V3O2F4 (Pmn21) | r2SCAN+rVV10 | ρ: 4.31 g/cm3 | signed distance to the hull of all other phases (positive above): -5 meV/atom | cohesive energy: 5.70 eV per atom
tetragonal K<sub>2</sub>InCl<sub>4</sub>F (P4/mmm, No. 123) | r2SCAN+rVV10 | cell volume per atom: 26.9 Å³/atom